At the SevenNet-l3i5 (machine-learned potential) level, RbBrF2 [R-3m] (-2.25% equibiaxial strain in (0001)) shows a minimum optical phonon frequency ω_min at the Γ point (imaginary modes negative) of 57.28 cm^-1. At the MACE-MPA-0 (machine-learned potential) level, BaB2PbO6 [R-3] (+3% biaxial strain in the (10-10) plane) shows a total energy per atom referenced to zero strain of 9.599 meV atom⁻¹ and a mean in-plane normal stress in the tension-positive convention of 3.486 GPa.